When a coherent epitaxial Ta film on Os(0001) (coverage of 1 monolayer) is calculated with r2SCAN+rVV10, the work function Φ is 5.48 eV, the nearest-neighbor distance from the first layer to substrate Os is 2.84 Å, the mean Bader charge per first-layer atom is 0.35 e, the surface-layer spin moment per atom, magnitude, from Hirshfeld analysis is 0.00 μ_B and the E_d − E_F of the surface layer is 0.99 eV.
We ran rev-vdW-DF2 on NH/PtSi(011), Si-terminated (axes b < a < c) (in-plane cell area 1.58 nm²) (remark: the surface itself rearranges; at best metastable in rev-vdW-DF2; lies above a mixture of thinner and denser layers in rev-vdW-DF2; may be far too high, as forms that rebuild the surface were set aside) and found that its Φ at 12.7 adsorbates per nm² is 4.24 eV and its adsorbate Bader charge, averaged over the adlayer, at 12.7 adsorbates/nm² is -1.21 e.